Crystal; Case; Functional; Remark; Result
gaseous Mo(NtBu)F; name: (tert-butylimido)fluoromolybdenum; CCSD(T)//ωB97X-D3(BJ); not checked against measurements; "IE_ad 7.58 eV; vertical EA 1.08 eV; adiabatic EA 1.19 eV; anion VDE 1.18 eV"
gaseous Si(allyl)(OMe)3; name: (allyl)trimethoxysilane; PBE0-D3(BJ)//ωB97X-D3(BJ); not checked against measurements; IE_ad 8.12 eV
gaseous V(vinyl)3; name: trivinylvanadium; ωB97M-V//ωB97X-D3(BJ); not checked against measurements; adiabatic ionisation potential (AIP) for forming the rearranged cation 6.62 eV
gaseous SbCl(OtBu); name: (tert-butoxo)chloroantimony; ωB97M-V//ωB97X-D3(BJ); not checked against measurements; IE_ad 7.39 eV
gaseous TeH(NEt2); name: (diethylamido)hydridotellurium; CCSD(T)//ωB97X-D3(BJ); "not checked against measurements; the ion is at best metastable"; IE_ad 7.33 eV
gaseous MnEt(CO)4; name: tetracarbonyl(ethyl)manganese; ωB97M-V//ωB97X-D3(BJ); "not checked against measurements; far from the other functionals; the double hybrid and the other functionals disagree"; IE_ad 7.45 eV
gaseous WCl5(NiPr2); name: pentachloro(diisopropylamido)tungsten; B2GP-PLYP-D3(BJ)//ωB97X-D3(BJ); "not checked against measurements; the ion is at best metastable"; IE_ad 8.63 eV
gaseous BMe(acac); name: (acetylacetonato)(methyl)boron; ωB97M-V//ωB97X-D3(BJ); not checked against measurements; IE_ad 5.76 eV